Simulation summary

formula & space group & system & theory & longest H bond length in the first coordination shell [Å] & volume strain ε$_V$ [%] \\
\hline
C$_9$H$_8$BrNO$_2$ & P$\bar{1}$ & at 8 GPa & HSE06+D3 & 1.084 & -24.58 \\
C20H20AsF6O4S12 & P-1 & at 3 GPa & rVV10 & 1.098 & -11.72 \\